DFT results

harmonic transition-state theory on optB88-vdW//rev-vdW-DF2 predicts that the reaction CuI* + Al* → AlI* + Cu* on Al/Cu-terminated η2-CuAl(001) (axes b < c < a) (remark: the same calculation in rev-vdW-DF2 missed its lab check on barriers) has a common logarithm of the rate constant of the forward reaction in s⁻¹ per site, at 200 °C and unit coverages of 6.0, a common logarithm of the rate constant of the forward reaction in s⁻¹ per site, at 300 °C and unit coverages of 7.1, a common logarithm of the rate constant of the forward reaction in s⁻¹ per site, at 400 °C and unit coverages of 7.9 and a log10 kb (s⁻¹ per site, unit coverages) at 300 °C of 10.6.